Calculated properties

* SrCa2Be6Al3P9 (P63, no. 173): r2SCAN meta-GGA net moment 0.0 μB per atom
* Ti3GaO (Cmcm, no. 63): r2SCAN meta-GGA density 5.67 g/cm³, energy above competing phases -21 meV/atom, cohesive energy 5.40 eV/atom, states at Fermi level 0.65 per eV per atom